formula  space group  functional  frequency of the lowest Γ-point optical mode (negative values denote imaginary frequencies) [cm-1]
Pd2Ni5  C2/m  MEAM (force field)  127.2
In2TeSe  R3m  PET-OMAD-S+D3(BJ) (machine-learned potential)  30.88
NbW4  I4/mmm  PBEsol  108.1
InGaNSb  P3m1  PET-OMat-S (machine-learned potential)  51.42